{"compound": "fluorine-passivated Si(100)-2×1 surface with one fluorine atom on each dimer atom", "system": "etch step (*Si)2(*SiF)SiF + HF(g) → (*Si)2SiF2 + *SiHF (HF breaking the Si-Si dimer bond; doped with P; P in place of a subsurface Si, two bonds from the site), 1.18 nm² cell", "method": "r2SCAN+rVV10", "remark": "a state is metallic, and so sensitive to the k-mesh", "zero-point correction to the activation barrier (from the adsorbed state) [eV]": -0.08, "zero-point correction to the transition-state energy (relative to the separated reactants) [eV]": -0.02, "zero-point correction to the adsorption energy before reaction [eV]": 0.05}
{"compound": "2×1 reconstruction of the clean Si(001) surface", "system": "reaction BH3(g) → BH2* + H* (dissociative adsorption) at neighbouring atoms of two dimers in one row (bare Ge and bare Ge), 2.36 nm² cell", "method": "r2SCAN+rVV10", "zero-point correction to the activation barrier (from the adsorbed state) [eV]": -0.07, "zero-point correction to the transition-state energy (relative to the separated reactants) [eV]": 0.02, "zero-point correction to the adsorption energy before reaction [eV]": 0.08, "zero-point correction to the reaction energy (from the separated reactants to the product) [eV]": 0.06}
{"compound": "α-quartz SiO2(10-10) with 7.6 vicinal silanols per nm²", "system": "etch step (*O)3Si(OH) + HF(g) + NH3(g) → (*O)2SiF(OH) + *OH + NH3(g) (HF breaking the Si-O back bond, with NH3 as the proton's relay), 1.31 nm² cell", "method": "r2SCAN+rVV10", "zero-point correction to the activation barrier (from the adsorbed state) [eV]": -0.01, "zero-point correction to the transition-state energy (relative to the separated reactants) [eV]": 0.15, "zero-point correction to the co-adsorption energy of both molecules before reaction [eV]": 0.16, "zero-point correction to the reaction energy (from the separated reactants to the separated products) [eV]": 0.10}